Simulation summary

aqueous conversion of [RuO(C2O4)(H2O)3] (octahedral, triplet, ligand bound by 2 carboxyl O) to [Ru(C2O4)(OH)2(H2O)] (trigonal bipyramidal, singlet, ligand bound by 2 carboxyl O), balanced by liquid water; ligand, in any protonation state: oxalate by LC-ωPBE-D3(BJ)/SMD//B3LYP-D4 with no outer waters (remark: not checked against measurements) => standard Gibbs free energy change at 25 °C 30.9 kJ mol⁻¹
substrate-free Hf0.5Zr0.5O2 film 8 cation layers thick, cut parallel to the (112) plane of the tetragonal P42/nmc crystal, Miller indices referred to a 3.6 × 3.6 × 5.2 Å cell, alternating Hf and Zr planes, 1 O replaced by NH per 37 Å² cell on each surface by one-shot HSE06 on r²SCAN+rVV10 orbitals and geometries (remark: not checked against measurements; it may have no barrier to the lower form; rough, as the bare film leaves this phase; only metastable) => total-energy change per substitution of NH for O on the bare film, with uptake of NH3 and release of H2O (negative when energetically favoured) 1.197 eV